Computed values

GeHfN₄Sn₂ (Cm), uniaxially strained by +2% along [010]; r²SCAN; static dielectric constant κ: 19.9
AlGaS₂Te (Cc); r²SCAN; static dielectric constant κ: 7.9
I₄InK₂Na (P2/m), uniaxially strained by +0.75% along [010]; r²SCAN; static dielectric constant κ: 9.2
LuO₄V (P2/c); PBEsol; static dielectric constant κ: 19.8
H4PbNCl3 (R3); PBEsol; static dielectric constant κ: 15.4
HfZr2TiO8 (P-42m), +0.5% biaxial strain in the (100) plane; r²SCAN; static dielectric constant κ: 29.8
GeLu₂MgO₆ (R3), under biaxial strain of -2.4% in the (0001) plane; r²SCAN; static dielectric constant κ: 12.2
CuNaSe (Cmcm), at a pressure of 6 GPa; r²SCAN; static dielectric constant κ: 9.9
AlAs₆Ga₅ (C222); PBEsol (remark: doubtful); static dielectric constant κ: 15.1
AlGaP₂ (C2/m); r²SCAN (remark: doubtful); static dielectric constant κ: 11.4
CdMgS₃Zn (P1), in the MgCdZnSe₃ lattice; r²SCAN; static dielectric constant κ: 10.2
CdO₅PbZr (P-1); PBEsol (remark: doubtful); static dielectric constant κ: 36.9
F₆PdTl₂ (Fm-3m), under uniaxial strain of -2.25% in the [110] direction, other dimensions fixed; r²SCAN; static dielectric constant κ: 11.3
La3CuSnSe7 (P63), +2.4% biaxial strain in the (0001) plane, other dimensions held; r²SCAN; static dielectric constant κ: 19.4
CdSeTe₃Zn₃ (R3m); PBEsol (remark: doubtful); static dielectric constant κ: 11.7
Al5P2AsN2 (I-4m2); PBEsol; static dielectric constant κ: 12.7